{"compound": "Sc-Pd-Ni-Cu compound Sc₄PdNi₂Cu", "space_group": "R3̄m, #166", "system": "-0.5% (101̄0) biaxial strain", "method": "GGA-PBEsol", "volume [Å³ per atom]": 16.0}
{"compound": "ordered In₀.₂Al₀.₈Sb₀.₂As₀.₈", "space_group": "R3m, #160", "method": "PET-OMAD-S (machine-learned potential)", "lowest optical phonon at the zone centre (negative if imaginary) [cm⁻¹]": 36.05}
{"compound": "magnesium gold sulfide (MgAu₂S₄)", "space_group": "I4₁/a, #88", "method": "GGA-PBEsol", "elastic constant C33 [GPa]": 141.7, "elastic constant C44 [GPa]": 31.55, "Poisson's ratio (Hill average)": 0.316, "longitudinal speed of sound in a polycrystal [km/s]": 4.026, "transverse speed of sound in a polycrystal [km/s]": 2.091, "elastic Debye temperature [K]": 261.9}
{"compound": "ordered Hf₀.₅Ti₀.₅B₂", "space_group": "P6/mmm, #191", "system": "superlattice with 1/1 periodicity", "method": "r²SCAN", "volume [Å³ per atom]": 9.2}